Simulation summary

TaW2NbP4 [#187] | mBEEF | density of states within about 0.2 eV of the Fermi energy: 0.415 states/eV per atom